With ωB97M-V/SMD//B3LYP-D4, we obtain for the third transition state in the aqueous cleavage of the In-O bond of In(OH)2(H2O)-OZn(OH)(H2O)2 (a cluster model of an oxide of In, Ga, Zn or Sn, such as IGZO or ITO) by oxalic acid (3 further explicit waters, etchant at 1 mol/L, a path on which the metal first binds the new group; at this point: In-O breaks and H transfer) a In-O Wiberg bond order (bond to the leaving group) of 0.16, an intrinsic atomic orbital charge on the central In of 1.56 e and an intrinsic atomic orbital charge on the leaving O of -0.88 e.